Simulation summary

Sc$_2$Te$_3$ [Fddd] / r²SCAN+rVV10 / vibrational free energy (50 K): 24 meV/atom / vibrational free energy (100 K): 18 meV/atom / vibrational free energy (200 K): -6 meV/atom / vibrational free energy (298 K): -41 meV/atom / vibrational free energy (600 K): -194 meV/atom / vibrational free energy (1000 K): -456 meV/atom
Cu(SCN)$_2$ [P$\bar{1}$] / r²SCAN+rVV10 and HSE06 / electronic permittivity: 4.36 / ionic permittivity: 2.23 / refractive index: 2.09 / birefringence: 0.894 / reflectance below the gap: 0.124 / electronic polarisability: 14.7 Å³ per formula unit